First-principles data

| compound | space group | theory | result |
|---|---|---|---|
| ScAl2Sn | I4/mmm | r2SCAN | ħω_p (intraband, unscreened) 5.29 eV; lowest bare plasma energy over all polarisations 5.23 eV; lowest plasmon energy ħω_pl 14.98 eV; opaque-surface solar absorptance α_sol 36 %; visible light transmittance of a 10 nm film 9 %; spectral width of the hyperbolic regime 0.00 eV |
| FeCrSb | No. 216 | r2SCAN | ħω_p (intraband, unscreened) 3.87 eV; lowest plasmon energy ħω_pl 15.19 eV; opaque-surface solar absorptance α_sol 54 %; visible light transmittance of a 10 nm film 30 %; mean imaginary part of the interband dielectric function from 800 to 2500 nm 15 |
| InAg2Sc | No. 194 | r2SCAN | ħω_p (intraband, unscreened) 4.08 eV; lowest bare plasma energy over all polarisations 3.29 eV; lowest plasmon energy ħω_pl 10.75 eV; opaque-surface solar absorptance α_sol 44 %; visible light transmittance of a 10 nm film 26 %; spectral width of the hyperbolic regime 0.00 eV |
| Sn3Sr7O2 | No. 65 | r2SCAN | ħω_p (intraband, unscreened) 1.53 eV; lowest bare plasma energy over all polarisations 1.29 eV; lowest plasmon energy ħω_pl 8.09 eV; opaque-surface solar absorptance α_sol 63 %; visible light transmittance of a 10 nm film 43 %; spectral width of the hyperbolic regime 0.02 eV |